gaseous W(CO)4(thf), name: tetracarbonyl(tetrahydrofuran)tungsten / ωB97X-D3(BJ) / max. bond angle C-W-O: 137 °